Crystal & Space group & Case & Method & δ(Ru) relative to metallic Ru [mm/s] & Ruthenium nuclear quadrupole coupling e²Qq [mm/s] & V$_{zz}$(Ru) [×10²¹ V/m²] & Asymmetry parameter η of the Ru EFG tensor \\
\hline
tetragonal Ag$_{4}$RuSc$_{5}$ & P4/mmm & 99Ru Mössbauer parameters & r2SCAN & -0.08 & 0.35 & 4.48 & 0.00 \\